Computed values

Within HSE06@PBE, cubic CsPbF$_{3}$ in Pm$\bar{3}$m (under biaxial strain of -0.75% in the (001) plane) is found to have a calculated lowest direct band-gap energy E$_{dir}$ of 3.535 eV.
Within r2SCAN+rVV10, PdP$_{6}$H$_{12}$O$_{4}$ in C2/m is found to have a calculated E$_{g}$ of 0.00 eV.
Within WC, NbMo in Cmmm (sheared by +2.25% between the [010] and [100] axes) is found to have a density of states within about 0.2 eV of the Fermi energy of 0.639 states/eV per atom and an average Fermi velocity of 7.487 10⁵ m/s.
Within HSE06@PBE, YInN2 in P4/nmm (-0.8% uniaxial strain along [110]) is found to have a calculated lowest direct band-gap energy E$_{dir}$ of 1.823 eV.
Within rev-vdW-DF2, Ta$_{2}$CN in P3m1 (under biaxial strain of -3% in the (0001) plane) is found to have a density of states within about 0.2 eV of the Fermi energy of 0.533 states/eV per atom and an average Fermi velocity of 3.851 10⁵ m/s.
Cu$_{3}$Fe in Fm$\bar{3}$m (at the lattice parameters of Ni$_{3}$Fe) was studied in AM05, where its density of states within about 0.2 eV of the Fermi energy equals 0.541 states/eV per atom, its average Fermi velocity equals 4.222 10⁵ m/s, its DOS spin polarization near E$_{F}$ equals -43.86 % and its largest single-site spin moment (m$_{max}$) equals 2.570 μB.
Within DFT (PBEsol), Pt$_{3}$TeSe$_{5}$ in P31m is found to have a calculated E$_{g}$ of 0.00 eV.
Within MACE-MPA-0 (machine-learned potential), GeTa4C4Sn in Imm2 is found to have a ΔH$_{f}$ of 0.29 eV atom⁻¹.